First-principles data

At the r²SCAN level, Bi₅InLa₈ (I4̄) (remark: 29% if the elements aren't told apart) shows a share of the equilibrium shape on its main form of face of 15 %.
According to r²SCAN, Zn₃CuPd (Pnma) has an energy of formation of -0.30 eV per atom.
According to r²SCAN, Bi₂GeO₅ (Cmc2₁) has a depth of the self-trapped hole's level of 1.16 eV and a hole self-trapping energy of 0.38 eV.
According to r²SCAN, ZnCs₄P₂ (R3̄m) has a volume of 43.2 Å³ per atom.
According to r2SCAN+D4, AlC₄N₂H₄Br₃ (C2/c) has a density of 2.68 g/cm³ and an energy above competing phases of 201 meV/atom.
According to r²SCAN, CuNaO (I4/mmm) has an energy of formation of -1.12 eV per atom.
At the r²SCAN level, Pd₂Ca₂Sb (Fdd2) shows a bulk modulus of 65 GPa.
Measurements on Mn3N2 (I4/mmm) find a formation enthalpy of -204.2 kJ/mol (tetragonal). At the r2SCAN+U level, η-manganese(II) nitride (I4/mmm) shows an energy of formation of -0.35 eV per atom.
According to r2SCAN+rVV10, Ba₃TlI₇ (Cmcm) has a net moment of 0.00 μB per atom.
At the band alignment in G0W0 (on r2SCAN's bands) level, the (011) surface of PtRb₂Te₂ (Immm) shows an ionisation energy by G0W0 of 4.20 eV and an electron affinity by G0W0 at the most stable face of 2.10 eV.
According to HSE06, Ga₂CuAgTe₂Se₂ (C2) has a computed band gap of 1.19 eV.
At the r²SCAN level, the (013) surface of ordered Ta₀.₁₈₇₅Nb₀.₈₁₂₅ (Amm2) shows a surface energy of 2.44 J/m².
According to r2SCAN+rVV10, the (201̄) surface of Al₇Ni₄La₃ (C2/m) (no spin) has a work function of 3.72 eV.
According to r²SCAN, Ta₃₆B₂₄F (P4/m) (no spin) has a computed band gap of 0.00 eV.
According to r2SCAN+rVV10, GaPt₄BaGe (Cmmm) has a volume of 18.2 Å³ per atom.
At the r2SCAN+rVV10 level, GeI2Br (C2/m) shows an energy of formation of -0.41 eV per atom.
According to r²SCAN, ordered Ga₀.₁₂₅Al₀.₈₇₅N (Cm) has an energy of formation of -1.51 eV per atom.
According to r²SCAN, the (100) surface of orthorhombic indium molybdate has an ionization potential of 8.29 eV.
At the r²SCAN level, the (110) surface of Al₂AuZr (P4/mmm) shows a surface energy of 1.79 J/m².
In the lab, MgGeP2 (sphalerite, F-43m) shows a density of 2.92 g/cm³ (298 K, X-ray). At the r2SCAN+rVV10 level, chalcopyrite magnesium germanium phosphide shows a density of 3.02 g/cm³, an energy above competing phases of 12 meV/atom and a cohesive energy of 3.64 eV/atom.
At the r²SCAN level, strontium orthostannate (P4₂/ncm) (remark: no self-trapped carrier was found) shows an electron self-trapping energy of 0.00 eV and a self-trapping energy of an electron on a metal or metalloid of 0.00 eV.
According to r2SCAN+rVV10, with faces that a learned potential relaxed and DFT didn't, Sr₂SiTe₂S₂ (P2₁/m) has a formation energy of a 5 nm particle, from slabs that a learned potential relaxed and DFT didn't of -1.434 eV per atom.
At the GGA-PBEsol level, the (116) surface of Co₂SmSi₂ (I4/mmm) (no spin) shows a surface energy of 2.04 J/m².
According to r2SCAN+rVV10, In₂Mg₂Ba (I4/mmm) has a shear modulus of 25 GPa and a Young's modulus of 62 GPa.